Simulation summary

Crystal  Case  Functional  Remark  ΔEr for forming the adsorbed products from the non-interacting reactants [eV]
Ru(0001) (clean surface)  reaction Ru(C6H6)(chd) → Ru(chd)* + C6H6* (Ru(C6H6)(chd) = (benzene)(1,3-cyclohexadiene)ruthenium) at a full inhibitor layer of aniline (bound by aniline → C6H6N* + ½ H2; 1.9 per nm²), 1.57 nm² surface unit cell  rev-vdW-DF2//r2SCAN+rVV10  not checked against measurements; a spectator ligand has slipped on or left its metal; the inhibitors move aside, over an unknown barrier  -0.74